Computed values

DFT-r2SCAN gives LaNiIr₃Be₄ (space group P4/mmm, No. 123) a formation energy from the elements of -0.6 eV per atom.
r²SCANh predicts that NaYPb (space group F4̄3m, No. 216) has a formation energy from the elements of -0.4 eV per atom.